First-principles data

Compound, Space group, Functional, Cohesive energy by diffusion Monte Carlo [eV per atom]
Na2SiTeO6, R3, diffusion Monte Carlo on cohesion (with LDA's fixed nodes), 4.46
SrCa(CO3)2, Pmc21, diffusion Monte Carlo on cohesion (with LDA's fixed nodes), 5.99
Ca6N3H2Br, "P-3m1, trigonal", diffusion Monte Carlo on cohesion (with LDA's fixed nodes), 3.74
K2Mg3S4, P2/c, diffusion Monte Carlo on cohesion (with LDA's fixed nodes), 3.61
chalcopyrite-type LiPN2, -, diffusion Monte Carlo on cohesion (with LDA's fixed nodes), 4.62
MgSiAsP, "I212121, orthorhombic", diffusion Monte Carlo on cohesion (with LDA's fixed nodes), 3.58
LiCaBO3, Pbca, diffusion Monte Carlo on cohesion (with LDA's fixed nodes), 5.857
Ba3ScB9O18, "P63/m, hexagonal", diffusion Monte Carlo on cohesion (with LDA's fixed nodes), 6.65
AlSiP, R3m, diffusion Monte Carlo on cohesion (with LDA's fixed nodes), 4.31
cubic antiperovskite Ca3AsN, -, diffusion Monte Carlo on cohesion (with LDA's fixed nodes), 3.81
LiBaSb, "P63/mmc, hexagonal", diffusion Monte Carlo on cohesion (with LDA's fixed nodes), 3.20
CaMg2P2, "P-3m1, trigonal", diffusion Monte Carlo on cohesion (with LDA's fixed nodes), 3.44